Computed values

rhombohedral Al4C3(11-20) surface (space group R-3m, no. 166) (8.3 Å film) was studied in B3LYP, where its electron affinity equals 3.10 eV.
InAlS2O (space group C2, no. 5) was studied in WC (remark: doubtful: it includes the strain energy of another functional's geometry), where its ΔH_mix relative to InAlO3 (R32) and InAlS3 (R32) equals 107.2 meV per atom.
Within HSE06@PBE, indium gallium aluminum oxide (In2GaAlO6) (space group Cm, no. 8) is found to have a calculated electronic band gap of 3.39 eV.
Within DFT-PBEsol, Ta3V3AsP5 (space group Cm, no. 8) is found to have a formation energy of -0.88 eV atom⁻¹.